First-principles data

- monoclinic PtNiGe2 (platinum nickel germanide) [P21/m]: MS-PBEl DOS near E_F (about ±0.4 eV) 0.344 states/eV per atom
- trigonal Mg2HfPt3 intermetallic [P-3m1]: r2SCAN+SOC DOS near E_F (about ±0.4 eV) 0.437 states/eV per atom
- cubic TaGe (tantalum germanide) [P213], arsenic-for-germanium substitution (AsGe), 1-in-16 replacement: r2SCAN+SOC DOS near E_F (about ±0.4 eV) 0.316 states/eV per atom
- tetragonal PtNiCu2 intermetallic [I4/mmm], neutral copper vacancy (VCu), cell size N_atoms = 32: PBEsol (remark: doubtful: the cells may be in different spin or electronic states, so their differences needn't come from the stated change) DOS near E_F (about ±0.4 eV) 1.382 states/eV per atom
- trigonal Zr6AuSn2 intermetallic [P31m], neutral tin self-interstitial (Sn_i), cell size N_atoms = 27: r2SCAN+D3(BJ)+SOC DOS near E_F (about ±0.4 eV) 0.707 states/eV per atom
- monoclinic Fe4Ir3Ni intermetallic [C2/m]: PBEsol (remark: not the ground state) DOS near E_F (about ±0.4 eV) 1.249 states/eV per atom, spin polarisation near the Fermi level 11.53 %, highest spin magnetic moment among all atomic sites 2.154 μ_B
- Ti5Ru8Al3 [P2/m], neutral Ti vacancy (next to 1 Al, 8 Ru and 5 Ti), 32-atom cell: SG4 DOS near E_F (about ±0.4 eV) 0.686 states/eV per atom
- hexagonal IrB (iridium boride) [P-6m2]: HSE06 DOS near E_F (about ±0.4 eV) 0.254 states/eV per atom